crystal  system  method  remark  result
(101) surface of α-cristobalite SiO₂ with a single-silanol density of 4.9 nm⁻²  O atom (in a molecule with no bond to the surface; bonded to H and C; accepting 2 H bonds from O, donating an H bond to O) of intact adsorbed EtOH, adsorbed at an areal density of 0.61/nm²  r2SCAN ΔSCF on r2SCAN+rVV10 geometries  its lab check passed, but had no case like this  core-level O 1s binding energy (from the vacuum level of the adsorbate-free surface, calibrated to one measured line) 538.91 eV; core-level O 1s binding-energy shift (relative to the substrate's own line) 0.94 eV; initial-state part of the O 1s shift (relative to the substrate's own line) 0.66 eV; final-state (screening) part of the O 1s shift (relative to the substrate's own line) 0.28 eV
low-density amorphous structure of InGaZnO₄ at 5.24 grams per cubic centimetre  Zn atom (neighbours O at 1.89, 1.93, 2.16 and 2.24 Å; nearest metal Ga at 2.70 Å; 2.95 Å from the defect) at an O vacancy (charge +2; the missing O was bonded to 1 In, 1 Ga and 1 Zn; nearest metals In at 2.5 Å, Zn at 2.7 Å, Ga at 2.8 Å, Zn at 3.0 Å and In at 3.1 Å)  r2SCAN ΔSCF  not checked against measurements; a learned potential made the glass; without the cell's charged background, about 0.2 eV higher per unit of positive charge  core-level Zn 2p binding-energy shift (relative to its element's mean in the defect-free film) 1.08 eV